Computed values

The reaction [C4H9S]* + Zr(NMe2)4 → NMe2* + [C4H9S]Zr(NMe2)3 (Zr(NMe2)4 = tetrakis(dimethylamido)zirconium) at a full inhibitor layer of butanethiol (bound by BuSH → C4H9S* + ½ H2; 6.1 per nm²), less one molecule per cell, on clean W(110) surface (1.48 nm² cell, gas at 10 Pa) was studied in transition-state theory on rev-vdW-DF2//r2SCAN+rVV10 (remark: not checked against measurements; from a constrained structure, not a true saddle; the reference layer relaxed to a lower form; with estimated vibrations), where its log k (base 10, k in s⁻¹) for the surface reaction from the adsorbed state at 250 °C equals -44.5.